## Ge4SeS3 (space group P-1), interstitial Ti, an ordered alloy
DD-RSH-CAM results
remark: this charge state isn't settled
shortest Ti–S separation, defect charge +3: 2.38 Å
shortest Ti–S separation, defect charge +1: 2.39 Å
shortest Ti–S separation, defect charge -1: 2.40 Å
shortest Ti–S separation, defect charge -2: 2.53 Å